We ran r2SCAN on a 2D form of rhombohedral CrCl<sub>3</sub> (thickness of 2 layers) and found that its hole mass (harmonic mean over directions) is 2.588 m_e and its largest spin moment on one atom is 2.957 μB.
We ran r2SCAN on a neutral indium monovacancy (VIn) (next to 2 S and 2 Se) in CuIn<sub>5</sub>S<sub>4</sub>Se<sub>4</sub> in P-42m (28-atom supercell, referenced to the pure elements) and found that its formation energy is 4.0 eV.
When titanium-site yttrium (YTi) (8-fold site) in hexagonal Ti<sub>5</sub>Si<sub>3</sub> (site fraction 1/20) is calculated with HSE06, the substitution energy is 2.6 eV.
We ran r2SCAN on CoCu<sub>7</sub> in P2/m and found that its lattice constant a is 4.373 Å, its lattice constant b is 2.532 Å and its lattice constant c is 8.419 Å.